Simulation summary

[HSE06 (our DFT code, free layers: 2, k points: 12, layers: 6)] O/Ir(111) at +2% strain: O adsorption energy at 1/4 ML = -1.75 eV, change in work function at 1/4 ML = 0.25 eV
[the mean of r2SCAN and BEEF-vdW] chemisorbed oxygen on Ni/Fe(110) capped with one monolayer of Fe (+3% strain): O adsorption energy at 1/4 ML = -3.54 eV, energy of swapping the top two layers under oxygen = 0.25 eV/atom
[RPA (VASP, free layers: 2, k points: 12, layers: 4)] O/Tc(0001) at -2% strain: O adsorption energy at 1/4 ML = -3.44 eV, O adsorption energy from 1/4 to 1/2 ML = -3.19 eV
[r2SCAN (VASP, free layers: 3, k points: 12, layers: 7)] oxygen on Tc_ML/Ir/Re(0001): O adsorption energy at 1/4 ML = -3.96 eV, change in work function at 1/4 ML = -0.22 eV
[the mean of r2SCAN and BEEF-vdW] oxygen on a monolayer of Al on Rh on Al(111) at +2% strain: O adsorption energy at 1/4 ML = -4.38 eV, O adsorption energy from 1/4 to 1/2 ML = -4.58 eV, O adsorption energy from 1/2 to 1 ML = -5.30 eV, change in work function at 1/4 ML = 0.31 eV, upright O vibration at 1/4 ML = 439 cm⁻¹, energy of swapping the top two layers under oxygen = 2.3 eV/atom
[r2SCAN (VASP, free layers: 2, k points: 12, layers: 6)] oxygen on a monolayer of Ir on Pd on Cu(111) at +4.2% strain: O adsorption energy at 1/4 ML = -2.17 eV, change in work function at 1/4 ML = 0.25 eV
[r2SCAN (our DFT code, four layers)] zinc (0001) surface with adsorbed O atoms: O adsorption energy at 1/4 ML = -1.87 eV, O adsorption energy from 1/4 to 1/2 ML = -1.52 eV
[the mean of r2SCAN and BEEF-vdW] O_ads on Ni/Cu(111) capped with one monolayer of Co (strain = -4.7%): O adsorption energy at 1/4 ML = -2.52 eV, O adsorption energy from 1/4 to 1/2 ML = -1.59 eV, O adsorption energy from 1/2 to 1 ML = -0.82 eV, energy of swapping the top two layers under oxygen = 0.25 eV/atom